Simulation summary

With r2SCAN+U, harmonic, we obtain for PbV₂O₇ (space group R3̄, No. 148) a lowest ω_opt(Γ) (r2SCAN+U, < 0 if imaginary) of 105 1/cm, a r2SCAN+U wavenumber of the highest optical mode at Γ excluding the non-analytical term of 955 1/cm, a minimum phonon frequency over cell-doubling q-points calculated with r2SCAN+U (negative values indicate imaginary modes) of 25 1/cm, an imaginary soft-mode frequency from r2SCAN with a Hubbard U correction (most negative value, 0 if none) of 0 1/cm, a highest r2SCAN+U phonon frequency of 1026 1/cm and an average vibrational frequency from r2SCAN with a Hubbard U correction of 386 1/cm.